Simulation summary

Zr2TiFe3 [R-3m, #166] by PBEsol+DMFT => largest paramagnetic-state d-shell local moment at long times 0.869 Bohr magnetons, maximum equal-time d-shell moment 2.007 Bohr magnetons, mass enhancement m*/m 2.035